HSE06 gives Si2Se3S (space group I212121, #24) a theoretical energy gap of 2.57 eV.
r²SCAN+U+rVV10 gives the CuPd(HCO3)(NO3)3(10-1) surface (space group P21, #4) (remark: perhaps lowered by a distortion) a surface energy per unit area of 0.38 J m-2.
r2SCAN gives K9HC13O(OH)8 (space group P-1, #2) a D_calc of 2.10 g/cm^3, an energy above the convex hull of competing phases of 44 meV per atom and an E_coh per atom of 4.76 eV per atom.
a learned potential, on a structure that the potential relaxed and DFT didn't gives NaSrAlMoO6 (space group F-43m, #216) a MLIP-relaxed volume (no DFT relaxation) of 10.94 Å^3/atom, an energy of formation ΔEf from a machine-learned interatomic potential at the geometry optimized with that potential rather than DFT of -2.722 eV per atom and a ΔE_MLIP vs. competing phases (MLIP-relaxed, not DFT-relaxed) of 91 meV per atom.
r2SCAN predicts that the IrSiP(100) surface (space group Pmn21, #31) has a surface energy per unit area of 1.83 J m-2.
r²SCAN+rVV10 predicts that NiAlTe2 (space group P-3m1, #164) has a net magnetization of 0.00 μ_B/atom.
r2SCAN gives the (112) surface of MnFeCo2 (space group P4/mmm) a work function Φ of 4.12 eV.
r²SCAN+rVV10 predicts that AlGeAsO6 (space group P42nm, #102) has an energy of the next band above the CBM at the same k-point, relative to the CBM of 1.56 eV, a minimum splitting between the top two valence bands near the VBM of 0.51 eV, a hole effective mass in the lightest direction of 1.24 m_0, a maximum eigenvalue of the hole effective-mass tensor of 1.84 m_0, an absolute VBM offset between spin channels of 0.00 eV and a separation ΔE between the top valence band and the next lower band at the hole band edge of 0.81 eV.
r2SCAN gives the Ni5Pt4(211) surface (space group I4/mmm, #139) a surface energy per unit area of 2.05 J m-2.
r2SCAN predicts that the OsSi2P4(110) surface (space group Pc, #7) (remark: may be polar) has a surface energy per unit area of 1.41 J m-2.
r2SCAN predicts that SrPd3Se4 (space group Pm-3n, #223) has a ΔEf of -0.82 eV per atom.
PBEsol predicts that LaNiIn (space group Pnma, #62) has a D_calc of 8.07 g/cm^3 and a N(EF) of 0.58 per eV per atom.
HSE06 predicts that Ag2HgGeTe3S (space group Cm, #8) has a theoretical energy gap of 0.75 eV.
r2SCAN predicts that BaLa2Cu2O7 (space group I4/mmm, #139) has a shear modulus μ of 79 GPa and a Young's modulus of 203 GPa.
r2SCAN predicts that VCoRuGa (space group F-43m, #216) has a volume per atom of 12.7 Å^3/atom.
r2SCAN predicts that Rb6Al3H4F11 (space group Pmm2, #25) has a D_calc of 2.90 g/cm^3, an energy above the convex hull of competing phases of 20 meV per atom and an E_coh per atom of 4.08 eV per atom.
r²SCAN+rVV10 gives rocksalt GeS (space group Fm-3m, #225) a D_calc of 4.49 g/cm^3, an E_coh per atom of 3.75 eV per atom and a N(EF) of 0.003 per eV per atom. As measured, GeS (Pnma) has a cohesive energy of 715 kJ/mol (heats of formation). As measured, GeS (amorphous) has a density of 3.31 g/cm³ (red-brown form, specific gravity).
r2SCAN gives Ag4AuGa3(SO4)8 (space group C2/m, #12) a ΔEf of -1.29 eV per atom.
band alignment in G0W0 (on r²SCAN's bands) predicts that the CsSi(112) surface (space group I41/acd, #142) has an E_vac − E_VBM at the G0W0 level of 2.78 eV and a G0W0 electron affinity of the most stable surface of 0.69 eV.
r²SCAN+rVV10 gives Au (space group P63/mmc, #194) an incompressibility of 88 GPa. Measurements on Au (phase not stated) find a bulk modulus of 167 GPa (300 K, isothermal, from equation-of-state fit).
a search for surface states (r²SCAN+rVV10) predicts that TlGeCl3 (space group P212121, #19) (remark: may differ on a face or cut of like energy) has a theoretical extension of empty surface states into the gap from the conduction band edge of 0.00 eV, a theoretical extension of filled surface states into the gap from the valence band edge of 0.00 eV and a theoretical total extent of surface states into the band gap of 0.00 eV.
G0W0@r²SCAN predicts that CaAl12Si4O27 (space group P-3, #147) has a theoretical electronic energy gap Eg in the G0W0 approximation of 9.18 eV.
r2SCAN gives HfTi2N3 (space group P-3m1, #164) a D_calc of 8.55 g/cm^3, an energy above the convex hull of competing phases of 37 meV per atom, an E_coh per atom of 6.91 eV per atom and a N(EF) of 0.36 per eV per atom.
PBEsol predicts that B20 CrGe (space group P213) has a ΔEf of -0.05 eV per atom.